Calculated properties

Task: estimate the r2SCAN+rVV10 result for Mg$_{2}$NiPdSb$_{2}$ (R3m, no. 160).
Answer: ΔE$_{f}$ -0.54 eV atom⁻¹

Task: estimate the DFT-PBEsol result for NaZr$_{2}$TiN$_{4}$ (Cmmm, no. 65).
Answer: fully quasi-harmonic average linear thermal expansivity at 300 K using the PBEsol functional 9.9 ×10⁻⁶ K⁻¹ and PBEsol thermal expansion mode cancellation ratio −α$_{neg}$/α$_{pos}$ at 300 K 0.0 %

Q: What does DFT (r2SCAN) give for MgNbPt (F-43m)?
A: The calculated band gap is 0.00 eV.

Task: estimate the DFT (r2SCAN) result for VMoFe (I4mm, no. 107).
Answer: largest site-resolved magnetic moment 2.59 μB, J$_{s}$ 0.00 T, abs((N_↑ − N_↓)/(N_↑ + N_↓)) at E$_{F}$ 0.0 % and E(lowest non-FM order) − E(FM) -31 meV per magnetic atom